r²SCAN gives Sr$_3$Pd$_4$Ga$_2$ (C2/m) a plasma frequency ω$_p$ of 4.02 eV, a √⟨v_F²⟩ of 5.68 ×10⁵ m/s, a ρ$_0$ × λ of 18.7 ×10⁻¹⁶ Ω m², a minimum plasma frequency of 2.19 eV, a max. plasma freq. of 5.58 eV and a product of bulk resistivity and mean free path (ρ$_{0λ}$) along the optimal axis of 10.9 ×10⁻¹⁶ Ω m².
r²SCAN predicts that BaAu$_{10}$Sb (Pmmm) has a plasma frequency ω$_p$ of 3.96 eV, a √⟨v_F²⟩ of 6.29 ×10⁵ m/s, a ρ$_0$ × λ of 21.0 ×10⁻¹⁶ Ω m², a minimum plasma frequency of 3.55 eV, a max. plasma freq. of 4.56 eV and a product of bulk resistivity and mean free path (ρ$_{0λ}$) along the optimal axis of 16.1 ×10⁻¹⁶ Ω m².
r²SCAN predicts that Sc$_5$In$_6$ (Immm) has a plasma frequency ω$_p$ of 3.01 eV, a √⟨v_F²⟩ of 3.66 ×10⁵ m/s, a ρ$_0$ × λ of 22.5 ×10⁻¹⁶ Ω m², a minimum plasma frequency of 2.61 eV, a max. plasma freq. of 3.34 eV and a product of bulk resistivity and mean free path (ρ$_{0λ}$) along the optimal axis of 18.3 ×10⁻¹⁶ Ω m².
r²SCAN predicts that Ag$_2$ScZr$_2$S$_6$ (P$\bar{3}$1m) has a plasma frequency ω$_p$ of 2.38 eV, a √⟨v_F²⟩ of 3.52 ×10⁵ m/s, a ρ$_0$ × λ of 32.7 ×10⁻¹⁶ Ω m², a minimum plasma frequency of 1.70 eV, a max. plasma freq. of 2.66 eV and a product of bulk resistivity and mean free path (ρ$_{0λ}$) along the optimal axis of 27.2 ×10⁻¹⁶ Ω m².
r²SCAN gives Ba$_5$Ag$_4$In (P4/mmm) a plasma frequency ω$_p$ of 3.47 eV, a √⟨v_F²⟩ of 4.38 ×10⁵ m/s, a ρ$_0$ × λ of 19.5 ×10⁻¹⁶ Ω m², a minimum plasma frequency of 2.65 eV, a max. plasma freq. of 3.81 eV and a product of bulk resistivity and mean free path (ρ$_{0λ}$) along the optimal axis of 16.0 ×10⁻¹⁶ Ω m².
r²SCAN gives Ba$_2$IrN$_2$ (I4/mmm) a plasma frequency ω$_p$ of 2.08 eV, a √⟨v_F²⟩ of 2.56 ×10⁵ m/s, a ρ$_0$ × λ of 32.8 ×10⁻¹⁶ Ω m², a minimum plasma frequency of 2.02 eV, a max. plasma freq. of 2.11 eV and a product of bulk resistivity and mean free path (ρ$_{0λ}$) along the optimal axis of 31.8 ×10⁻¹⁶ Ω m².
r²SCAN gives Tb$_2$Ni$_{12}$As$_7$ (P$\bar{6}$) a plasma frequency ω$_p$ of 1.96 eV, a √⟨v_F²⟩ of 1.98 ×10⁵ m/s, a ρ$_0$ × λ of 28.1 ×10⁻¹⁶ Ω m², a minimum plasma frequency of 1.32 eV, a max. plasma freq. of 2.84 eV and a product of bulk resistivity and mean free path (ρ$_{0λ}$) along the optimal axis of 14.7 ×10⁻¹⁶ Ω m².
r²SCAN predicts that CrNb$_3$Se$_6$ (P6$_3$22) has a plasma frequency ω$_p$ of 0.97 eV, a √⟨v_F²⟩ of 1.81 ×10⁵ m/s, a ρ$_0$ × λ of 105 ×10⁻¹⁶ Ω m², a minimum plasma frequency of 0.94 eV, a max. plasma freq. of 1.03 eV and a product of bulk resistivity and mean free path (ρ$_{0λ}$) along the optimal axis of 91.9 ×10⁻¹⁶ Ω m².
r²SCAN gives NaPb2IrO6 (R3) a plasma frequency ω$_p$ of 1.09 eV, a √⟨v_F²⟩ of 1.66 ×10⁵ m/s, a ρ$_0$ × λ of 80.9 ×10⁻¹⁶ Ω m², a minimum plasma frequency of 0.53 eV, a max. plasma freq. of 1.28 eV and a product of bulk resistivity and mean free path (ρ$_{0λ}$) along the optimal axis of 58.5 ×10⁻¹⁶ Ω m².
r²SCAN gives La2Pd3Al2 (Cmcm) a plasma frequency ω$_p$ of 3.00 eV, a √⟨v_F²⟩ of 3.78 ×10⁵ m/s, a ρ$_0$ × λ of 22.7 ×10⁻¹⁶ Ω m², a minimum plasma frequency of 2.49 eV, a max. plasma freq. of 3.43 eV and a product of bulk resistivity and mean free path (ρ$_{0λ}$) along the optimal axis of 17.7 ×10⁻¹⁶ Ω m².
r²SCAN gives Sc8Ge3BiTe4 (R-3m) a plasma frequency ω$_p$ of 2.63 eV, a √⟨v_F²⟩ of 5.64 ×10⁵ m/s, a ρ$_0$ × λ of 40.5 ×10⁻¹⁶ Ω m², a minimum plasma frequency of 2.54 eV, a max. plasma freq. of 2.68 eV and a product of bulk resistivity and mean free path (ρ$_{0λ}$) along the optimal axis of 39.6 ×10⁻¹⁶ Ω m².
r²SCAN gives Ca$_5$Rh (Pnma) a plasma frequency ω$_p$ of 2.45 eV, a √⟨v_F²⟩ of 3.49 ×10⁵ m/s, a ρ$_0$ × λ of 30.6 ×10⁻¹⁶ Ω m², a minimum plasma frequency of 2.43 eV, a max. plasma freq. of 2.46 eV and a product of bulk resistivity and mean free path (ρ$_{0λ}$) along the optimal axis of 29.2 ×10⁻¹⁶ Ω m².
r²SCAN predicts that Ta5Ru6Ga (Immm) has a plasma frequency ω$_p$ of 3.67 eV, a √⟨v_F²⟩ of 3.21 ×10⁵ m/s, a ρ$_0$ × λ of 13.0 ×10⁻¹⁶ Ω m², a minimum plasma frequency of 2.34 eV, a max. plasma freq. of 4.54 eV and a product of bulk resistivity and mean free path (ρ$_{0λ}$) along the optimal axis of 8.99 ×10⁻¹⁶ Ω m².
r²SCAN predicts that CaRu$_2$B$_2$ (C2/c) has a plasma frequency ω$_p$ of 2.24 eV, a √⟨v_F²⟩ of 2.56 ×10⁵ m/s, a ρ$_0$ × λ of 28.5 ×10⁻¹⁶ Ω m², a minimum plasma frequency of 1.97 eV, a max. plasma freq. of 2.62 eV and a product of bulk resistivity and mean free path (ρ$_{0λ}$) along the optimal axis of 21.3 ×10⁻¹⁶ Ω m².
r²SCAN gives ZrFe4Cu (F-43m) a plasma frequency ω$_p$ of 3.27 eV, a √⟨v_F²⟩ of 3.76 ×10⁵ m/s, a ρ$_0$ × λ of 20.2 ×10⁻¹⁶ Ω m² and a current spin polarisation P of 46 %.
r²SCAN predicts that Ta$_{14}$WIr (Cmmm) has a plasma frequency ω$_p$ of 5.48 eV, a √⟨v_F²⟩ of 4.77 ×10⁵ m/s, a ρ$_0$ × λ of 8.32 ×10⁻¹⁶ Ω m², a minimum plasma frequency of 4.28 eV, a max. plasma freq. of 6.72 eV and a product of bulk resistivity and mean free path (ρ$_{0λ}$) along the optimal axis of 5.60 ×10⁻¹⁶ Ω m².
r²SCAN gives MgZr$_5$Sn$_3$ (P6$_3$/mcm) a plasma frequency ω$_p$ of 2.48 eV, a √⟨v_F²⟩ of 2.59 ×10⁵ m/s, a ρ$_0$ × λ of 23.2 ×10⁻¹⁶ Ω m², a minimum plasma frequency of 1.46 eV, a max. plasma freq. of 3.77 eV and a product of bulk resistivity and mean free path (ρ$_{0λ}$) along the optimal axis of 11.2 ×10⁻¹⁶ Ω m².
r²SCAN gives ScPt$_2$Zn$_2$Ga$_2$ (R$\bar{3}$m) a plasma frequency ω$_p$ of 5.54 eV, a √⟨v_F²⟩ of 6.32 ×10⁵ m/s, a ρ$_0$ × λ of 11.3 ×10⁻¹⁶ Ω m², a minimum plasma frequency of 3.45 eV, a max. plasma freq. of 6.33 eV and a product of bulk resistivity and mean free path (ρ$_{0λ}$) along the optimal axis of 8.87 ×10⁻¹⁶ Ω m².
r²SCAN gives SrCu$_2$Ag$_3$ (P6/mmm) a plasma frequency ω$_p$ of 6.27 eV, a √⟨v_F²⟩ of 8.66 ×10⁵ m/s, a ρ$_0$ × λ of 11.8 ×10⁻¹⁶ Ω m², a minimum plasma frequency of 5.40 eV, a max. plasma freq. of 7.72 eV and a product of bulk resistivity and mean free path (ρ$_{0λ}$) along the optimal axis of 8.16 ×10⁻¹⁶ Ω m².
r²SCAN gives TiNiP2 (Pnma) a plasma frequency ω$_p$ of 3.17 eV, a √⟨v_F²⟩ of 3.47 ×10⁵ m/s, a ρ$_0$ × λ of 18.1 ×10⁻¹⁶ Ω m², a minimum plasma frequency of 2.72 eV, a max. plasma freq. of 3.83 eV and a product of bulk resistivity and mean free path (ρ$_{0λ}$) along the optimal axis of 13.1 ×10⁻¹⁶ Ω m².
r²SCAN gives Cu$_6$AgAu$_5$ (Cmmm) a plasma frequency ω$_p$ of 7.72 eV, a √⟨v_F²⟩ of 11.0 ×10⁵ m/s, a ρ$_0$ × λ of 9.55 ×10⁻¹⁶ Ω m², a minimum plasma frequency of 7.67 eV, a max. plasma freq. of 7.81 eV and a product of bulk resistivity and mean free path (ρ$_{0λ}$) along the optimal axis of 9.30 ×10⁻¹⁶ Ω m².
r2SCAN+rVV10 predicts that Cs2BaInBi2 (Pmc21) has a plasma frequency ω$_p$ of 2.12 eV, a √⟨v_F²⟩ of 6.95 ×10⁵ m/s, a ρ$_0$ × λ of 82.7 ×10⁻¹⁶ Ω m², a minimum plasma frequency of 0.26 eV, a max. plasma freq. of 3.62 eV and a product of bulk resistivity and mean free path (ρ$_{0λ}$) along the optimal axis of 28.6 ×10⁻¹⁶ Ω m².
r²SCAN gives NdZnIn (P6$_3$/mmc) a plasma frequency ω$_p$ of 3.20 eV, a √⟨v_F²⟩ of 4.29 ×10⁵ m/s, a ρ$_0$ × λ of 25.7 ×10⁻¹⁶ Ω m², a minimum plasma frequency of 2.00 eV, a max. plasma freq. of 3.66 eV and a product of bulk resistivity and mean free path (ρ$_{0λ}$) along the optimal axis of 21.2 ×10⁻¹⁶ Ω m².
r2SCAN+rVV10 predicts that La$_4$SbTe$_3$ (Cmmm) has a plasma frequency ω$_p$ of 4.15 eV, a √⟨v_F²⟩ of 6.36 ×10⁵ m/s, a ρ$_0$ × λ of 18.9 ×10⁻¹⁶ Ω m², a minimum plasma frequency of 4.09 eV, a max. plasma freq. of 4.21 eV and a product of bulk resistivity and mean free path (ρ$_{0λ}$) along the optimal axis of 18.6 ×10⁻¹⁶ Ω m².
r²SCAN gives NiPt$_6$Zn (P4/mmm) a plasma frequency ω$_p$ of 4.53 eV, a √⟨v_F²⟩ of 3.22 ×10⁵ m/s, a ρ$_0$ × λ of 8.58 ×10⁻¹⁶ Ω m², a minimum plasma frequency of 4.35 eV, a max. plasma freq. of 4.62 eV and a product of bulk resistivity and mean free path (ρ$_{0λ}$) along the optimal axis of 8.24 ×10⁻¹⁶ Ω m².
r²SCAN gives Nb$_4$Cr$_2$Ga$_3$C$_3$ (C2/c) a plasma frequency ω$_p$ of 1.28 eV, a √⟨v_F²⟩ of 1.69 ×10⁵ m/s, a ρ$_0$ × λ of 56.6 ×10⁻¹⁶ Ω m², a minimum plasma frequency of 1.09 eV, a max. plasma freq. of 1.49 eV and a product of bulk resistivity and mean free path (ρ$_{0λ}$) along the optimal axis of 48.0 ×10⁻¹⁶ Ω m².
r²SCAN predicts that Ca$_3$Rh$_2$Cu (P4/mmm) has a plasma frequency ω$_p$ of 4.62 eV, a √⟨v_F²⟩ of 6.53 ×10⁵ m/s, a ρ$_0$ × λ of 16.0 ×10⁻¹⁶ Ω m², a minimum plasma frequency of 3.98 eV, a max. plasma freq. of 4.91 eV and a product of bulk resistivity and mean free path (ρ$_{0λ}$) along the optimal axis of 14.0 ×10⁻¹⁶ Ω m².
r²SCAN gives Fe2Pt6B (Fm-3m) a plasma frequency ω$_p$ of 2.30 eV, a √⟨v_F²⟩ of 3.25 ×10⁵ m/s and a ρ$_0$ × λ of 31.0 ×10⁻¹⁶ Ω m².
r²SCAN predicts that Sr$_2$Ag$_3$AuZn$_4$ (P$\bar{4}$m2) has a plasma frequency ω$_p$ of 5.39 eV, a √⟨v_F²⟩ of 7.47 ×10⁵ m/s, a ρ$_0$ × λ of 13.4 ×10⁻¹⁶ Ω m², a minimum plasma frequency of 4.31 eV, a max. plasma freq. of 5.86 eV and a product of bulk resistivity and mean free path (ρ$_{0λ}$) along the optimal axis of 11.2 ×10⁻¹⁶ Ω m².
r²SCAN predicts that Hf$_2$Ni$_2$Bi (P4/mbm) has a plasma frequency ω$_p$ of 3.35 eV, a √⟨v_F²⟩ of 4.67 ×10⁵ m/s, a ρ$_0$ × λ of 21.5 ×10⁻¹⁶ Ω m², a minimum plasma frequency of 2.62 eV, a max. plasma freq. of 4.46 eV and a product of bulk resistivity and mean free path (ρ$_{0λ}$) along the optimal axis of 12.3 ×10⁻¹⁶ Ω m².
r²SCAN gives Sr$_2$Ca$_5$Sn$_3$N$_2$ (Cmmm) a plasma frequency ω$_p$ of 1.33 eV, a √⟨v_F²⟩ of 4.21 ×10⁵ m/s, a ρ$_0$ × λ of 137 ×10⁻¹⁶ Ω m², a minimum plasma frequency of 0.66 eV, a max. plasma freq. of 1.73 eV and a product of bulk resistivity and mean free path (ρ$_{0λ}$) along the optimal axis of 86.0 ×10⁻¹⁶ Ω m².
r²SCAN gives Hf$_6$CuTe$_2$ (P$\bar{6}$2m) a plasma frequency ω$_p$ of 2.41 eV, a √⟨v_F²⟩ of 3.36 ×10⁵ m/s, a ρ$_0$ × λ of 32.3 ×10⁻¹⁶ Ω m², a minimum plasma frequency of 1.18 eV, a max. plasma freq. of 3.82 eV and a product of bulk resistivity and mean free path (ρ$_{0λ}$) along the optimal axis of 13.3 ×10⁻¹⁶ Ω m².